Calculated properties

## NiAuO$_{2}$(NO$_{3}$) (#2)
r²SCAN+rVV10 results
magnetic moment per atom: 0.00 μB per atom

## CaAgCuCl4 (Pnma)
DFT-r2SCAN results
magnetic moment per atom: 0.00 μB per atom

## Sc$_{3}$PtZn$_{2}$ (#164)
DFT-r2SCAN results
magnetic moment per atom: 0.00 μB per atom

## Fe2AlSb (P-3m1)
r²SCAN+rVV10 results
remark: the magnetic order is undecided
magnetic moment per atom: 1.20 μB per atom

## V$_{2}$MoO$_{7}$ (#2)
r²SCAN+U+rVV10 results
magnetic moment per atom: 0.00 μB per atom

## CuNi$_{2}$CrO$_{6}$ (#1)
r²SCAN+U results
remark: the magnetic order is undecided
magnetic moment per atom: 0.05 μB per atom

## Ga$_{2}$Te (#6)
r²SCAN+rVV10 results
magnetic moment per atom: 0.00 μB per atom

## ThN (#187)
DFT-r2SCAN results
magnetic moment per atom: 0.19 μB per atom